## K3Cd2SbO6 in C2/m, monoclinic, temperature: 300, bands: hse06, carriers: electrons, doping: 19
AMSET (r²SCAN's bands fitted to HSE06's, with spin-orbit coupling) results
μn at 300 K from AMSET: 66 cm²/(V s)
μe (AMSET, 300 K, second-best axis): 72 cm²/(V s)
polar optical phonon (POP) fraction of intrinsic electron scattering at 300 K: 98 %
intrinsic electron–polar-phonon scattering rate at 300 K: 75.1 per ps
AMSET carrier mobility at an n-type doping level of 10¹⁹ cm⁻³ and T = 300 K: 80 cm²/(V s)
n-type electrical conductivity from AMSET at a carrier density of 10¹⁹ cm⁻³ and T = 300 K: 128 S/cm

## ordered CdTe0.25Se0.75 in P-43m, cubic, temperature: 300, carriers: electrons, doping: 18
AMSET in r²SCAN with spin-orbit coupling results
μn at 300 K from AMSET: 581 cm²/(V s)
AMSET-calculated Seebeck coefficient α at ne = 10¹⁸ cm⁻³ and 300 K: -196 uV/K
AMSET-calculated power factor (PF) at 300 K, maximised over electron concentration: 5.3 μW/(cm K²)

## ordered CdTe0.5Se0.5 in P-4m2, tetragonal, temperature: 300, bands: hse06, carriers: electrons, doping: 19
AMSET (r²SCAN's bands fitted to HSE06's, with spin-orbit coupling) results
μn at 300 K from AMSET: 520 cm²/(V s)
μe (AMSET, 300 K, second-best axis): 515 cm²/(V s)
polar optical phonon (POP) fraction of intrinsic electron scattering at 300 K: 97 %
intrinsic electron–polar-phonon scattering rate at 300 K: 29.9 per ps
AMSET carrier mobility at an n-type doping level of 10¹⁹ cm⁻³ and T = 300 K: 523 cm²/(V s)
n-type electrical conductivity from AMSET at a carrier density of 10¹⁹ cm⁻³ and T = 300 K: 838 S/cm

## kesterite copper zinc tin sulphide, temperature: 300, bands: hse06, carriers: electrons, doping: 19
AMSET without the carriers' screening of phonons (r²SCAN's bands fitted to HSE06's, with spin-orbit coupling) results
μn at 300 K from AMSET: 668 cm²/(V s)
μe (AMSET, 300 K, second-best axis): 673 cm²/(V s)
polar optical phonon (POP) fraction of intrinsic electron scattering at 300 K: 93 %
intrinsic electron–polar-phonon scattering rate at 300 K: 12.4 per ps
AMSET carrier mobility at an n-type doping level of 10¹⁹ cm⁻³ and T = 300 K: 247 cm²/(V s)
n-type electrical conductivity from AMSET at a carrier density of 10¹⁹ cm⁻³ and T = 300 K: 395 S/cm

## Ag2ZnSiTe4 in I-4, tetragonal
AMSET without the carriers' screening of phonons (r²SCAN's bands fitted to HSE06's, with spin-orbit coupling) results
μn at 300 K from AMSET: 789 cm²/(V s)
AMSET-calculated power factor (PF) at 300 K, maximised over electron concentration: 8.2 μW/(cm K²)
S (AMSET, ne = 10¹⁹ cm⁻³, T = 300 K): -135 uV/K
peak n-type ZT at 300 K with an assumed lattice thermal conductivity: 0.17
μe (AMSET, 300 K, second-best axis): 746 cm²/(V s)
intrinsic electron–polar-phonon scattering rate at 300 K: 12.9 per ps

## Ta2S9 in P-1, triclinic
AMSET without the carriers' screening of phonons (r²SCAN's bands fitted to HSE06's, with spin-orbit coupling) results
μn at 300 K from AMSET: 14 cm²/(V s)
AMSET-calculated power factor (PF) at 300 K, maximised over electron concentration: 5.7 μW/(cm K²)
S (AMSET, ne = 10¹⁹ cm⁻³, T = 300 K): -445 uV/K
peak n-type ZT at 300 K with an assumed lattice thermal conductivity: 0.16
μe (AMSET, 300 K, second-best axis): 12 cm²/(V s)
intrinsic electron–polar-phonon scattering rate at 300 K: 49.6 per ps

## tetragonal lithium metaborate
AMSET without the carriers' screening of phonons (r²SCAN's bands fitted to HSE06's, with spin-orbit coupling) results
μn at 300 K from AMSET: 194 cm²/(V s)
AMSET-calculated power factor (PF) at 300 K, maximised over electron concentration: 3.4 μW/(cm K²)
S (AMSET, ne = 10¹⁹ cm⁻³, T = 300 K): -186 uV/K
peak n-type ZT at 300 K with an assumed lattice thermal conductivity: 0.10
μe (AMSET, 300 K, second-best axis): 173 cm²/(V s)
intrinsic electron–polar-phonon scattering rate at 300 K: 13.4 per ps

## ZnAl2GeN4 in Pmn21, orthorhombic, temperature: 300, bands: hse06, carriers: electrons, doping: 19
AMSET without the carriers' screening of phonons (r²SCAN's bands fitted to HSE06's, with spin-orbit coupling) results
μn at 300 K from AMSET: 758 cm²/(V s)
μe (AMSET, 300 K, second-best axis): 767 cm²/(V s)
polar optical phonon (POP) fraction of intrinsic electron scattering at 300 K: 74 %
intrinsic electron–polar-phonon scattering rate at 300 K: 6.2 per ps
AMSET carrier mobility at an n-type doping level of 10¹⁹ cm⁻³ and T = 300 K: 154 cm²/(V s)
n-type electrical conductivity from AMSET at a carrier density of 10¹⁹ cm⁻³ and T = 300 K: 248 S/cm

## Ta2Se9 in P-1
AMSET without the carriers' screening of phonons (r²SCAN's bands fitted to HSE06's, with spin-orbit coupling) results
μn at 300 K from AMSET: 13 cm²/(V s)
AMSET-calculated power factor (PF) at 300 K, maximised over electron concentration: 7.7 μW/(cm K²)
S (AMSET, ne = 10¹⁹ cm⁻³, T = 300 K): -418 uV/K
peak n-type ZT at 300 K with an assumed lattice thermal conductivity: 0.20
μe (AMSET, 300 K, second-best axis): 8 cm²/(V s)
intrinsic electron–polar-phonon scattering rate at 300 K: 95.3 per ps

## Bi3ScO6 in R-3, rhombohedral
AMSET without the carriers' screening of phonons (r²SCAN's bands fitted to HSE06's, with spin-orbit coupling) results
μn at 300 K from AMSET: 11 cm²/(V s)
AMSET-calculated power factor (PF) at 300 K, maximised over electron concentration: 1.9 μW/(cm K²)
S (AMSET, ne = 10¹⁹ cm⁻³, T = 300 K): -305 uV/K
peak n-type ZT at 300 K with an assumed lattice thermal conductivity: 0.05
μe (AMSET, 300 K, second-best axis): 13 cm²/(V s)
intrinsic electron–polar-phonon scattering rate at 300 K: 100.6 per ps

## ilmenite-type lithium metaarsenate in R-3, rhombohedral, temperature: 300, carriers: electrons, doping: 19
AMSET in r²SCAN with spin-orbit coupling results
μn at 300 K from AMSET: 86 cm²/(V s)
S (AMSET, ne = 10¹⁹ cm⁻³, T = 300 K): -193 uV/K
AMSET-calculated power factor (PF) at 300 K, maximised over electron concentration: 3.6 μW/(cm K²)

## ordered MgSn0.5Ge0.5N2 in Pmn21, orthorhombic
AMSET without the carriers' screening of phonons (r²SCAN's bands fitted to HSE06's, with spin-orbit coupling) results
μn at 300 K from AMSET: 727 cm²/(V s)
AMSET-calculated power factor (PF) at 300 K, maximised over electron concentration: 4.0 μW/(cm K²)
S (AMSET, ne = 10¹⁹ cm⁻³, T = 300 K): -103 uV/K
peak n-type ZT at 300 K with an assumed lattice thermal conductivity: 0.12
μe (AMSET, 300 K, second-best axis): 663 cm²/(V s)
intrinsic electron–polar-phonon scattering rate at 300 K: 7.0 per ps

## CuGaSnSe4 in I-4
AMSET without the carriers' screening of phonons (r²SCAN's bands fitted to HSE06's, with spin-orbit coupling) results
μn at 300 K from AMSET: 463 cm²/(V s)
AMSET-calculated power factor (PF) at 300 K, maximised over electron concentration: 4.8 μW/(cm K²)
S (AMSET, ne = 10¹⁹ cm⁻³, T = 300 K): -115 uV/K
peak n-type ZT at 300 K with an assumed lattice thermal conductivity: 0.13
μe (AMSET, 300 K, second-best axis): 491 cm²/(V s)
intrinsic electron–polar-phonon scattering rate at 300 K: 19.7 per ps

## Cd2Si2SbAs3 in C2
AMSET without the carriers' screening of phonons (r²SCAN's bands fitted to HSE06's, with spin-orbit coupling) results
μn at 300 K from AMSET: 2012 cm²/(V s)
AMSET-calculated power factor (PF) at 300 K, maximised over electron concentration: 8.0 μW/(cm K²)
S (AMSET, ne = 10¹⁹ cm⁻³, T = 300 K): -74 uV/K
peak n-type ZT at 300 K with an assumed lattice thermal conductivity: 0.21
μe (AMSET, 300 K, second-best axis): 1873 cm²/(V s)
intrinsic electron–polar-phonon scattering rate at 300 K: 8.2 per ps

## rhombohedral C60 polymer (carbon)
AMSET without the carriers' screening of phonons (r²SCAN's bands fitted to HSE06's, with spin-orbit coupling) results
μn at 300 K from AMSET: 138 cm²/(V s)
AMSET-calculated power factor (PF) at 300 K, maximised over electron concentration: 12.8 μW/(cm K²)
S (AMSET, ne = 10¹⁹ cm⁻³, T = 300 K): -492 uV/K
peak n-type ZT at 300 K with an assumed lattice thermal conductivity: 0.31
μe (AMSET, 300 K, second-best axis): 180 cm²/(V s)
intrinsic electron–polar-phonon scattering rate at 300 K: 1.7 per ps
expt.: C (diamond): electron mobility = 1800 cm²/(V s) (300 K, pure material)

## La3CuO6 in P2/m, monoclinic
AMSET without the carriers' screening of phonons (r²SCAN's bands fitted to HSE06's, with spin-orbit coupling) results
μn at 300 K from AMSET: 9 cm²/(V s)
AMSET-calculated power factor (PF) at 300 K, maximised over electron concentration: 2.7 μW/(cm K²)
S (AMSET, ne = 10¹⁹ cm⁻³, T = 300 K): -370 uV/K
peak n-type ZT at 300 K with an assumed lattice thermal conductivity: 0.08
μe (AMSET, 300 K, second-best axis): 7 cm²/(V s)
intrinsic electron–polar-phonon scattering rate at 300 K: 111.9 per ps

## MgSnN2 in Pna21
AMSET without the carriers' screening of phonons (r²SCAN's bands fitted to HSE06's, with spin-orbit coupling) results
μn at 300 K from AMSET: 788 cm²/(V s)
AMSET-calculated power factor (PF) at 300 K, maximised over electron concentration: 4.0 μW/(cm K²)
S (AMSET, ne = 10¹⁹ cm⁻³, T = 300 K): -99 uV/K
peak n-type ZT at 300 K with an assumed lattice thermal conductivity: 0.12
μe (AMSET, 300 K, second-best axis): 788 cm²/(V s)
intrinsic electron–polar-phonon scattering rate at 300 K: 6.8 per ps

## RuSi2 in Cmce
AMSET without the carriers' screening of phonons (r²SCAN's bands fitted to HSE06's, with spin-orbit coupling) results
μn at 300 K from AMSET: 284 cm²/(V s)
AMSET-calculated power factor (PF) at 300 K, maximised over electron concentration: 15.3 μW/(cm K²)
S (AMSET, ne = 10¹⁹ cm⁻³, T = 300 K): -234 uV/K
peak n-type ZT at 300 K with an assumed lattice thermal conductivity: 0.38
μe (AMSET, 300 K, second-best axis): 281 cm²/(V s)
intrinsic electron–polar-phonon scattering rate at 300 K: 12.2 per ps

## ordered Sr0.2Ca0.8O in C2/m, monoclinic, temperature: 300, carriers: electrons, doping: 19
AMSET in r²SCAN with spin-orbit coupling results
μn at 300 K from AMSET: 54 cm²/(V s)
S (AMSET, ne = 10¹⁹ cm⁻³, T = 300 K): -277 uV/K
AMSET-calculated power factor (PF) at 300 K, maximised over electron concentration: 19.4 μW/(cm K²)

## Bi2TeS2 in R-3m, rhombohedral
AMSET without the carriers' screening of phonons (r²SCAN's bands fitted to HSE06's, with spin-orbit coupling) results
μn at 300 K from AMSET: 352 cm²/(V s)
AMSET-calculated power factor (PF) at 300 K, maximised over electron concentration: 3.7 μW/(cm K²)
S (AMSET, ne = 10¹⁹ cm⁻³, T = 300 K): -103 uV/K
peak n-type ZT at 300 K with an assumed lattice thermal conductivity: 0.10
μe (AMSET, 300 K, second-best axis): 502 cm²/(V s)
intrinsic electron–polar-phonon scattering rate at 300 K: 36.9 per ps

## GeSe2 (germanium(IV) selenide) in I-42d, tetragonal
AMSET without the carriers' screening of phonons (r²SCAN's bands fitted to HSE06's, with spin-orbit coupling) results
μn at 300 K from AMSET: 27 cm²/(V s)
AMSET-calculated power factor (PF) at 300 K, maximised over electron concentration: 6.0 μW/(cm K²)
S (AMSET, ne = 10¹⁹ cm⁻³, T = 300 K): -324 uV/K
peak n-type ZT at 300 K with an assumed lattice thermal conductivity: 0.16
μe (AMSET, 300 K, second-best axis): 22 cm²/(V s)
intrinsic electron–polar-phonon scattering rate at 300 K: 75.7 per ps
expt.: GeSe2 (amorphous): electron mobility = 0.14 cm²/(V s) (trap-limited drift mobility)

## PbLa2Te4 in I-42d
AMSET without the carriers' screening of phonons (r²SCAN's bands fitted to HSE06's, with spin-orbit coupling) results
μn at 300 K from AMSET: 28 cm²/(V s)
AMSET-calculated power factor (PF) at 300 K, maximised over electron concentration: 3.8 μW/(cm K²)
S (AMSET, ne = 10¹⁹ cm⁻³, T = 300 K): -258 uV/K
peak n-type ZT at 300 K with an assumed lattice thermal conductivity: 0.11
μe (AMSET, 300 K, second-best axis): 14 cm²/(V s)
intrinsic electron–polar-phonon scattering rate at 300 K: 128.9 per ps

## ilmenite-type CuVO3 in R-3
AMSET without the carriers' screening of phonons (r²SCAN's bands fitted to HSE06's, with spin-orbit coupling) results
μn at 300 K from AMSET: 12 cm²/(V s)
AMSET-calculated power factor (PF) at 300 K, maximised over electron concentration: 15.5 μW/(cm K²)
S (AMSET, ne = 10¹⁹ cm⁻³, T = 300 K): -503 uV/K
peak n-type ZT at 300 K with an assumed lattice thermal conductivity: 0.41
μe (AMSET, 300 K, second-best axis): 15 cm²/(V s)
intrinsic electron–polar-phonon scattering rate at 300 K: 52.9 per ps

## CsLaZnTe3 in Cmcm, orthorhombic
AMSET without the carriers' screening of phonons (r²SCAN's bands fitted to HSE06's, with spin-orbit coupling) results
μn at 300 K from AMSET: 16 cm²/(V s)
AMSET-calculated power factor (PF) at 300 K, maximised over electron concentration: 3.5 μW/(cm K²)
S (AMSET, ne = 10¹⁹ cm⁻³, T = 300 K): -301 uV/K
peak n-type ZT at 300 K with an assumed lattice thermal conductivity: 0.10
μe (AMSET, 300 K, second-best axis): 9 cm²/(V s)
intrinsic electron–polar-phonon scattering rate at 300 K: 187.8 per ps